Calculated properties

crystal & space group & system & theory & remark & axial hyperfine parameter b of ⁹¹Zr (defined by A∥ = a + 2b) [MHz] \\
\hline
monoclinic ZrO$_{2}$ & P2$_{1}$/c & Cl$_{\mathrm{O}}$-Al$_{\mathrm{Zr}}$, charge -1, spin 1/2, on the O site with 3 Zr at a mean 2.09 Å, about C1 symmetry, nucleus: Zr with 6 O at 2.11 to 2.29 Å and 1 Cl at 2.52 Å, with the most spin & HSE & hardly checked against measurements for such a metal; the orbital term is left out, and may be large; the isotropic part lacks core polarization & -11.1 \\